Computed values

Formula & Space group & Functional & Electron effective mass [m_e] \\
\hline
tavorite-type LiV(PO₄)F & - & r²SCAN+U & 33.00 \\
RbK₃Cu₂P₂ & Pm & r²SCAN+rVV10 & 0.42 \\
Dy(SO4)F & Pnma & r2SCAN meta-GGA & 1.40 \\
KCu₂Sc₃Se₆ & C2/m & r2SCAN meta-GGA & 0.93 \\
Rb₂NpI₄Cl₂ & C2/m & r²SCAN+rVV10 & 17.00 \\
K2SnSe3 & P-1 & r²SCAN+rVV10 & 0.47 \\
ScPSe₃S & P-1 & r²SCAN+rVV10 & 0.98 \\
C₁₂H₂₀CoN₁₀O₆ & P-1 & r²SCAN+rVV10 & 17.00 \\
NaLiSbCl₆ & P-31c & r²SCAN+rVV10 & 2.10 \\
Gd₂ReO₅ & P4/n & r2SCAN meta-GGA & 1.20 \\
BaSrReN₃ & P6₃/mmc & r2SCAN meta-GGA & 1.50 \\
C₁₂H₁₀Cu₃I₃N₆ & P-1 & r²SCAN+rVV10 & 7.50 \\